First-principles data

We ran r²SCAN+rVV10 on In2Mg2Se4S (space group P-3m1) (T/K = 300) and found that its wavenumber below which modes carry 50% of the heat in a polycrystal with 100 nm grains is 54 cm^-1 and its wavenumber below which modes carry 90% of the heat in a polycrystal with 100 nm grains is 87 cm^-1.
When BiTiRuO6 (space group P312) (at 300 K) is calculated with DFT (r2SCAN), the wavenumber below which modes carry 50% of the heat in a polycrystal with 100 nm grains is 81 cm^-1 and the wavenumber below which modes carry 90% of the heat in a polycrystal with 100 nm grains is 305 cm^-1.
When Ga2BaSe2S2 (space group Cccm) (T/K = 600) is calculated with r²SCAN+rVV10, the wavenumber below which modes carry 50% of the heat in a polycrystal with 100 nm grains is 53 cm^-1 and the wavenumber below which modes carry 90% of the heat in a polycrystal with 100 nm grains is 161 cm^-1.
When Ga3Li4Si3O12Cl sodalite (T/K = 300) is calculated with DFT (r2SCAN), the wavenumber below which modes carry 50% of the heat in a polycrystal with 100 nm grains is 61 cm^-1 and the wavenumber below which modes carry 90% of the heat in a polycrystal with 100 nm grains is 121 cm^-1.